Crystal	Symmetry	Case	Functional	Result
RuNi7Si4	C2/m, no. 12	-	DFT-PBEsol	shortest distance between two atoms 2.242 Å
ZnSiN2	P3m1	(11-20) surface, 13.8 Å film	r²SCAN+D3(BJ)	calculated smallest direct gap 1.266 eV